| Compound | System | Method | Remark | Result |
|---|---|---|---|---|
| amorphous SiO$_{2}$ with a surface OH concentration of 4.1 × 10¹⁴ cm⁻² | etch step (*O)3SiF + H2(g) → (*O)2SiHF + *OH (H2 breaking the Si-O back bond), central Si with r(Si–F) = 1.58 Å and r(Si–O) = 1.60, 1.61, 1.63 Å before reaction, scissile bond 1.63 Å, A$_{cell}$ = 1.45 nm² | transition-state theory on HSE06-D3(BJ)//r2SCAN+rVV10 with a ωB97M-V cluster correction | r2SCAN+rVV10 missed its lab check on barriers; one patch of a glass that a learned potential made; one site of one small amorphous model; the reference surface relaxed to a lower form; the surface is metastable, as it has a lower form | log10(r/s⁻¹) for barrier crossing per vacant site from the gas at 1 Torr and 25 °C -39.2; log10(r/s⁻¹) for barrier crossing per vacant site from the gas at 1 Torr and 250 °C -20.7; log10(r/s⁻¹) for barrier crossing per vacant site from the gas at 1 Torr and 600 °C -11.0 |
| otherwise H-covered Ge(001)-2×1 | reaction SiH2Cl2(g) → SiH2Cl* + Cl* (dissociative adsorption; SiH2Cl goes to the Ge atom and Cl to the Si atom) at the two atoms of one dimer (bare Ge and bare Si), 2.56 nm² cell | transition-state theory on r2SCAN+rVV10 | this method missed its lab check on barriers; a barrierless path may exist | log10(rate/s⁻¹) per free site from the gas at 1 Torr, 300 °C 2.8; log10(rate/s⁻¹) per free site from the gas at 1 Torr, 400 °C 2.5; log10(rate/s⁻¹) per free site from the gas at 1 Torr, 500 °C 2.4; common logarithm of the rate constant in s⁻¹ for the adsorbed reactant to cross the barrier at 300 °C 10.8; common logarithm of the rate constant in s⁻¹ for the adsorbed reactant to cross the barrier at 400 °C 10.9; common logarithm of the rate constant in s⁻¹ for the adsorbed reactant to cross the barrier at 500 °C 11.0 |
| dimerized Si(100)-(2×1) with one terminal Si-Cl bond per dimer atom | etch step (*Si)2(*SiCl)SiCl + HCl(g) → (*Si)2SiCl2 + *SiHCl (HCl breaking the Si-Si dimer bond; biaxially strained by +2%), simulation box with 1.23 nm² in-plane area | transition-state theory on HSE06-D3(BJ)//r2SCAN+rVV10 | r2SCAN+rVV10 missed its lab check on barriers; a lower path may exist | log10(r/s⁻¹) for barrier crossing per vacant site from the gas at 1 Torr and 25 °C -23.8; log10(r/s⁻¹) for barrier crossing per vacant site from the gas at 1 Torr and 250 °C -12.4; log10(r/s⁻¹) for barrier crossing per vacant site from the gas at 1 Torr and 600 °C -6.3; log10 of the rate constant in s⁻¹ for passage from the adsorbed state through the TS at 25 °C -18.0; log10 of the rate constant in s⁻¹ for passage from the adsorbed state through the TS at 250 °C -5.8 |
| Ge(110)-H surface | reaction PH3(g) + H* → PH2* + H2(g) (exchange with a surface group; the two bonds swap partners) at a surface Ge atom, slab model with a 1.36 nm² lateral cell | transition-state theory on HSE06-D3(BJ)//r2SCAN+rVV10 | not checked against measurements | log10(rate/s⁻¹) per free site from the gas at 1 Torr, 300 °C -13.7; log10(rate/s⁻¹) per free site from the gas at 1 Torr, 400 °C -11.2; log10(rate/s⁻¹) per free site from the gas at 1 Torr, 500 °C -9.3; common logarithm of the rate constant in s⁻¹ for the adsorbed reactant to cross the barrier at 300 °C -6.6; common logarithm of the rate constant in s⁻¹ for the adsorbed reactant to cross the barrier at 400 °C -3.9 |